Simulation summary

ZrTiGe2O8 (I-4, no. 82) by HSE06 (remark: doubtful: it includes the strain energy of another functional's geometry) => ZrGeO4–TiGeO4 mixing energy (I41/a endmembers as reference) 18.69 meV per atom